DFT results

Calculations on MnAlH6 (R-3) with PET-OMat-S (machine-learned potential) (remark: without LO-TO splitting) yield a maximum zone-center phonon frequency (no LO-TO splitting) of 1798 cm⁻¹.

Calculations on Zr2Ir (I4/mmm, tetragonal) with PET-MAD-S 1.6 (machine-learned potential) (remark: without LO-TO splitting) yield a maximum zone-center phonon frequency (no LO-TO splitting) of 239 cm⁻¹.

With PBEsol, we obtain for GaBP2 (Cm, monoclinic) an orientationally averaged electronic relative permittivity ε_r,∞ of 10.89 and a mean long-wavelength refractive index of 3.300.

With PBEsol, we obtain for GaAl3N4 (Pm, monoclinic) (remark: without LO-TO splitting) a maximum zone-center phonon frequency (no LO-TO splitting) of 727 cm⁻¹.